First-principles data

Cs2PbSn2Te4 (space group C2/m)
functional: HSE06
lattice parameter along the a axis: 19.00 angstrom
lattice parameter b: 4.491 angstrom
unit cell dimension c: 9.694 angstrom

BeY3CrS7 (space group P63), neutral S interstitial, supercell size: 24 atoms, reference: pure elements
functional: PBEsol
remark: not the ground state
ΔEf: 1.5 eV

GaAl5As4Sb2 (space group P2), Se-on-As substitution (site 3 of 3), 25% Se-doped
functional: r2SCAN
lattice parameter along the a axis: 5.838 angstrom
lattice parameter b: 5.925 angstrom
unit cell dimension c: 9.182 angstrom
average bond length at the dopant site (4 nearest neighbors): 2.548 angstrom
lattice volume change on a per-atom basis: 0.863 %

ordered Mg0.25Zn0.75S0.5Se0.5 (space group Pm), neutral S vacancy defect (next to 4 Zn), 32 atoms/cell
functional: r2SCAN
mean outward displacement of first-shell atoms from the defect site: -0.204 angstrom
largest displacement of a host atom: 0.628 angstrom

In5GaAs2Sb4 (space group Cm), Ti-on-In substitution (site 2 of 5), 1/15 substitution
functional: HSE06
remark: doubtful: a hybrid seldom loses a moment, so this one has probably kept a false state from its start
theoretical max. energy gap near EF: 0.473 eV
theoretical occupied-unoccupied gap: 0.000 eV
M_tot per cell: 0.000 Bohr magnetons
maximum local spin moment: 0.000 Bohr magnetons

V3Mo3Si2 (space group R32), (10-10) face, 9.7 Å slab
functional: PBEsol
E_surf: 3.1 J/m2

Rb2SiS3 (space group C2/m), Se substituting for S (site 1 of 3), 16.7% Se
functional: LDA
theoretical max. energy gap near EF: 2.400 eV
theoretical occupied-unoccupied gap: 2.400 eV

V2Se3 (space group Cm), (010) face, 5.2 Å slab
functional: PBEsol+DMFT
theoretical energy gap: 0.0 eV

VW8 (space group I4/mmm), (110) face, 19.9 Å slab
functional: r2SCAN
E_vac − EF: 4.8 eV

Cd4HgS4Te (space group Imm2), (100) surface, 4.2 Å film
functional: HSE06
E_vac − E_VBM: 5.8 eV

Ag2In, (101) film, about 8 Å thick ({610} on the underlying cubic axes), with Bi for the outermost In
functional: HSE06
DOS within ~0.2 eV of EF: 0.308 states/eV per atom

Pd3PtSn8 (space group Pm-3m)
functional: r2SCAN
incompressibility: 92 GPa

Mo2Ru3Co3 (space group Amm2), neutral Mo-on-Co antisite defect (site 2 of 2), supercell size: 32 atoms, reference: pure elements
functional: PBEsol
ΔEf: 0.8 eV

CrN2 (space group P-6m2), (11-20) face, 9.4 Å slab
functional: PBEsol+U
remark: doubtful
maximum local spin moment: 3.105 Bohr magnetons

wurtzite GaN (space group P63mc), Sb substituting for Ga, 1 in 18
functional: r2SCAN+rVV10
theoretical max. energy gap near EF: 1.271 eV
theoretical occupied-unoccupied gap: 1.271 eV
measured: undoped GaN (wurtzite, P63mc): band gap 3.4 eV (at Γ)

PdAgZn2 (space group Fm-3m), (110) surface, 6.5 Å film
functional: r2SCAN
DOS within ~0.2 eV of EF: 0.373 states/eV per atom